Computed values

rev-vdW-DF2 run on Al(C₂H₅)Cl₂* → AlCl₂* + C₂H₅* on Al-terminated NiAl(100) (remark: this method puts whole depositions too far uphill) finished: ΔE_rxn (species adsorbed separately) = 0.08 eV
RPBE on rescaled r2SCAN geometries run on hexagonal AlCTi₂ (P6₃/mmc, no. 194), N bound to the C vacancy, N coordinated by 6 Ti, vacancy formation energy included, N referenced to N₂ gas and removed C to elemental C (remark: not checked against measurements) finished: E_sol (no ZPE) = -1.52 eV, E_sol incl. r2SCAN ZPE = -1.50 eV
CCSD(T)//ωB97X-D3(BJ) run on the gas-phase dissociative ionization e⁻ + GaMe2(NMe3) → GaMe(NMe3) + CH3⁺ + 2 e⁻ (remark: not checked against measurements) finished: reaction threshold energy from thermochemistry at 0 K = 11.52 eV
r2SCAN+rVV10 run on originally bare cubic-phase TaN(100) in which 5.2 N per nm² were replaced by 2 O apiece, reaction N(surface) + 2 H2O(g) → 2 O(surface) + NH3(g) + 1/2 H2(g), cell area 0.77 nm² (remark: not checked against measurements; a rebuilt layer, which a real surface needn't reach; the slab may be too thin; the starting surface has a lower form) finished: coverage-averaged reaction energy, 0 → this coverage = -3.44 eV, incremental reaction energy, averaged from 2.6 per nm² up to this coverage = -3.69 eV
r²SCAN run on amorphous gallium zinc oxide with an atomic Ga:Zn ratio of 2:1, Ga atom (bonded to 4 O; 2.40 Å from the defect) at an O vacancy (charge +2; the missing O was bonded to 2 Ga and 1 Zn; nearest metals Ga at 1.8 Å, Zn at 2.3 Å, Ga at 2.4 Å, Ga at 3.1 Å and Ga at 3.1 Å) (remark: not checked against measurements; a learned potential made the glass; without the cell's charged background, about 0.2 eV higher per unit of positive charge; with the core hole its sign may differ) finished: initial-state ΔBE(Ga 1s) vs. the Ga mean in the defect-free film = 0.34 eV, Ga 1s BE shift (initial state only, same atom, defective minus pristine) = 0.67 eV
TASK on r2SCAN+rVV10 geometries run on 2H-WS₂ (space group P63/mmc) with Ru replacing 4.17% of the W atoms (7.7×10²⁰ cm⁻³), bulk layered, fixed cell of the undoped crystal (r2SCAN+rVV10), periodic neutral dopants, C2v site, SOC excluded (remark: not checked against measurements; another form is close in energy, and other methods may prefer it; the valence band edge is ill-defined) finished: doping-induced shift of the lowest sublevel of the split valence band edge = -0.146 eV, spectral weight of the lowest VBM-derived level = 73 %, valence band edge shift due to doping (second split component from the bottom) = 0.244 eV, VBM spectral weight (second split component from the bottom) = 21 %
harmonic transition-state theory on optB88-vdW//rev-vdW-DF2 run on the reaction CH3CH2I* → C2H5* + I* on Mo(110) precovered with 1.7 C6H6 per nm², 1.75 nm² cell (remark: the same calculation in rev-vdW-DF2 missed its lab check on clean surfaces' barriers; any barrier to entering the layer is left out; further bonds break past the saddle) finished: decadic logarithm of the reactive sticking coefficient at 300 °C in the absence of blocking by the layer = 0.0
r2SCAN molecular dynamics run on bare Al(100), recoil ejection of Al from the surface, kick along the outward normal to the Al atom, which has 12 Al-Al bonds to the surface and lies 2.03 Å below the highest atom, 1.27 nm² cell at 0 K, one trajectory after a recoil of 12.36 eV finished: maximum attractive force on the departing Al atom = 6.11 eV/Å, outward z-displacement of Al at max. force = 1.25 angstrom, polar ejection angle θ as the Al clears the surface = 0 deg, lateral kinetic energy of the Al atom as it clears the surface = 0.00 eV, lattice kinetic energy as the departing Al atom clears the slab = 2.11 eV, largest displacement of any substrate atom when the aluminum atom breaks free of the surface = 2.10 angstrom